Simulation summary

## cubic Ru$_{2}$NbY (space group Fm$\bar{3}$m)
r2SCAN results
absorption cross section per particle volume (C$_{abs}$/V) for a small sphere immersed in water, 400 to 700 nm: 11 μm²/μm³
absorption cross section per particle volume (C$_{abs}$/V) for a small sphere immersed in water, 700 to 1350 nm: 3.5 μm²/μm³

## orthorhombic Zn$_{7}$Rb$_{4}$As$_{7}$ (space group Cmcm)
r2SCAN+rVV10 results
absorption cross section per particle volume (C$_{abs}$/V) for a small sphere immersed in water, 400 to 700 nm: 4.9 μm²/μm³
absorption cross section per particle volume (C$_{abs}$/V) for a small sphere immersed in water, 700 to 1350 nm: 4.4 μm²/μm³

## cubic Rh$_{7}$Ge (space group Fm$\bar{3}$m)
r2SCAN results
absorption cross section per particle volume (C$_{abs}$/V) for a small sphere immersed in water, 400 to 700 nm: 11 μm²/μm³
absorption cross section per particle volume (C$_{abs}$/V) for a small sphere immersed in water, 700 to 1350 nm: 2.1 μm²/μm³

## tetragonal Hg$_{2}$ZrMg (space group P4/mmm)
r2SCAN results
absorption cross section per particle volume (C$_{abs}$/V) for a small sphere immersed in water, 400 to 700 nm: 11 μm²/μm³
absorption cross section per particle volume (C$_{abs}$/V) for a small sphere immersed in water, 700 to 1350 nm: 6.5 μm²/μm³

## tetragonal CuPtPdTi (space group I$\bar{4}$m2)
r2SCAN results
absorption cross section per particle volume (C$_{abs}$/V) for a small sphere immersed in water, 400 to 700 nm: 9.4 μm²/μm³
absorption cross section per particle volume (C$_{abs}$/V) for a small sphere immersed in water, 700 to 1350 nm: 3.5 μm²/μm³

## tetragonal VNb$_{2}$B$_{2}$ (space group P4/mbm)
r2SCAN results
absorption cross section per particle volume (C$_{abs}$/V) for a small sphere immersed in water, 400 to 700 nm: 12 μm²/μm³
absorption cross section per particle volume (C$_{abs}$/V) for a small sphere immersed in water, 700 to 1350 nm: 4.5 μm²/μm³

## tetragonal NiCoScP$_{2}$ (space group I$\bar{4}$m2)
r2SCAN results
absorption cross section per particle volume (C$_{abs}$/V) for a small sphere immersed in water, 400 to 700 nm: 16 μm²/μm³
absorption cross section per particle volume (C$_{abs}$/V) for a small sphere immersed in water, 700 to 1350 nm: 4.4 μm²/μm³

## Sr3Ga3Ge2 (space group Cmcm)
r2SCAN results
absorption cross section per particle volume (C$_{abs}$/V) for a small sphere immersed in water, 400 to 700 nm: 15 μm²/μm³
absorption cross section per particle volume (C$_{abs}$/V) for a small sphere immersed in water, 700 to 1350 nm: 5.4 μm²/μm³

## PbLa3I3 (space group I4132)
r2SCAN+rVV10 results
absorption cross section per particle volume (C$_{abs}$/V) for a small sphere immersed in water, 400 to 700 nm: 16 μm²/μm³
absorption cross section per particle volume (C$_{abs}$/V) for a small sphere immersed in water, 700 to 1350 nm: 15 μm²/μm³

## tetragonal InZr$_{6}$Mg (space group P4/mmm)
r2SCAN results
absorption cross section per particle volume (C$_{abs}$/V) for a small sphere immersed in water, 400 to 700 nm: 15 μm²/μm³
absorption cross section per particle volume (C$_{abs}$/V) for a small sphere immersed in water, 700 to 1350 nm: 4.3 μm²/μm³

## orthorhombic Zn$_{3}$Pd$_{5}$ (space group Cmmm)
r2SCAN results
absorption cross section per particle volume (C$_{abs}$/V) for a small sphere immersed in water, 400 to 700 nm: 19 μm²/μm³
absorption cross section per particle volume (C$_{abs}$/V) for a small sphere immersed in water, 700 to 1350 nm: 5.0 μm²/μm³

## hexagonal InTi$_{3}$C$_{2}$ (space group P6$_{3}$/mmc)
r2SCAN results
absorption cross section per particle volume (C$_{abs}$/V) for a small sphere immersed in water, 400 to 700 nm: 12 μm²/μm³
absorption cross section per particle volume (C$_{abs}$/V) for a small sphere immersed in water, 700 to 1350 nm: 5.6 μm²/μm³

## CaZnPb (space group P63/mmc)
r2SCAN results
absorption cross section per particle volume (C$_{abs}$/V) for a small sphere immersed in water, 400 to 700 nm: 18 μm²/μm³
absorption cross section per particle volume (C$_{abs}$/V) for a small sphere immersed in water, 700 to 1350 nm: 2.6 μm²/μm³

## Y2RhIrSi4 (space group Amm2)
r2SCAN results
absorption cross section per particle volume (C$_{abs}$/V) for a small sphere immersed in water, 400 to 700 nm: 21 μm²/μm³
absorption cross section per particle volume (C$_{abs}$/V) for a small sphere immersed in water, 700 to 1350 nm: 6.9 μm²/μm³

## orthorhombic NiHfSc$_{2}$ (space group Cmcm)
r2SCAN results
absorption cross section per particle volume (C$_{abs}$/V) for a small sphere immersed in water, 400 to 700 nm: 17 μm²/μm³
absorption cross section per particle volume (C$_{abs}$/V) for a small sphere immersed in water, 700 to 1350 nm: 5.6 μm²/μm³

## tetragonal ordered Sr$_{4}$As$_{0.5}$P$_{2.5}$ (space group I$\bar{4}$)
r2SCAN+rVV10 results
absorption cross section per particle volume (C$_{abs}$/V) for a small sphere immersed in water, 400 to 700 nm: 3.1 μm²/μm³
absorption cross section per particle volume (C$_{abs}$/V) for a small sphere immersed in water, 700 to 1350 nm: 14 μm²/μm³

## trigonal Ag$_{3}$BaSb$_{2}$ (space group P$\bar{3}$m1)
r2SCAN+rVV10 results
absorption cross section per particle volume (C$_{abs}$/V) for a small sphere immersed in water, 400 to 700 nm: 12 μm²/μm³
absorption cross section per particle volume (C$_{abs}$/V) for a small sphere immersed in water, 700 to 1350 nm: 11 μm²/μm³

## tetragonal ZnRu$_{5}$Si$_{4}$ (space group P4/mmm)
r2SCAN results
absorption cross section per particle volume (C$_{abs}$/V) for a small sphere immersed in water, 400 to 700 nm: 13 μm²/μm³
absorption cross section per particle volume (C$_{abs}$/V) for a small sphere immersed in water, 700 to 1350 nm: 9.6 μm²/μm³

## tetragonal In$_{2}$Pd$_{2}$Sr (space group P4/nmm)
r2SCAN results
absorption cross section per particle volume (C$_{abs}$/V) for a small sphere immersed in water, 400 to 700 nm: 37 μm²/μm³
absorption cross section per particle volume (C$_{abs}$/V) for a small sphere immersed in water, 700 to 1350 nm: 3.9 μm²/μm³

## hexagonal MgSc$_{6}$Te$_{2}$ (space group P$\bar{6}$2m)
r2SCAN results
absorption cross section per particle volume (C$_{abs}$/V) for a small sphere immersed in water, 400 to 700 nm: 22 μm²/μm³
absorption cross section per particle volume (C$_{abs}$/V) for a small sphere immersed in water, 700 to 1350 nm: 6.5 μm²/μm³

## orthorhombic GaZnCuTi (space group Pmmm)
r2SCAN results
absorption cross section per particle volume (C$_{abs}$/V) for a small sphere immersed in water, 400 to 700 nm: 16 μm²/μm³
absorption cross section per particle volume (C$_{abs}$/V) for a small sphere immersed in water, 700 to 1350 nm: 7.7 μm²/μm³

## tetragonal FeNbTi$_{2}$ (space group P4/mmm)
r2SCAN results
absorption cross section per particle volume (C$_{abs}$/V) for a small sphere immersed in water, 400 to 700 nm: 11 μm²/μm³
absorption cross section per particle volume (C$_{abs}$/V) for a small sphere immersed in water, 700 to 1350 nm: 3.5 μm²/μm³

## TiPt7Si2 (space group I4/mmm)
r2SCAN results
absorption cross section per particle volume (C$_{abs}$/V) for a small sphere immersed in water, 400 to 700 nm: 10 μm²/μm³
absorption cross section per particle volume (C$_{abs}$/V) for a small sphere immersed in water, 700 to 1350 nm: 3.4 μm²/μm³

## CuNiO2 (space group P63/mmc)
r2SCAN+U results
absorption cross section per particle volume (C$_{abs}$/V) for a small sphere immersed in water, 400 to 700 nm: 18 μm²/μm³
absorption cross section per particle volume (C$_{abs}$/V) for a small sphere immersed in water, 700 to 1350 nm: 19 μm²/μm³